Computed values

| Formula | Functional | Remark | Result |
|---|---|---|---|
| homogeneous gas reaction OsO4 + SiH4 → OsH(O)3(SiH3O) (addition route) | ωB97X-D3(BJ) | a species has a lower, rearranged form | Hirshfeld charge on the Os in the product 0.86 e; Hirshfeld charge on the Si in the product 0.38 e |
| homogeneous gas reaction OsO4 + CH4 → OsO2(CH3O)(OH) (addition route) | ωB97X-D3(BJ) | - | Hirshfeld charge on the Os in the product 0.74 e; Hirshfeld charge on the C in the product -0.04 e |
| homogeneous gas reaction OsO4 + SiH4 → OsO3(SiH3)(OH) (addition route) | ωB97X-D3(BJ) | a species has a lower, rearranged form | Hirshfeld charge on the Os in the product 0.75 e |